| crystal | symmetry | method | result |
|---|---|---|---|
| Ag2CoV2Se6 | C2/m, #12 | r²SCAN | Co–Se nearest-neighbor distance 2.39 Å; V–Se nearest-neighbor distance 2.42 Å; Ag–Se nearest-neighbor distance 2.49 Å |
| TaCo2Cu | P4/mmm, #123 | r²SCAN | Co–Cu nearest-neighbor distance 2.53 Å; Ta–Co nearest-neighbor distance 2.53 Å |
| La4PtPS2 | P2/m, #10 | r²SCAN+rVV10 | La–P nearest-neighbor distance 2.96 Å; La–Pt nearest-neighbor distance 2.97 Å; La–S nearest-neighbor distance 2.97 Å |
| IrPt4 | R-3m | r²SCAN | Ir–Pt nearest-neighbor distance 2.72 Å; closest Pt–Pt contact distance 2.78 Å |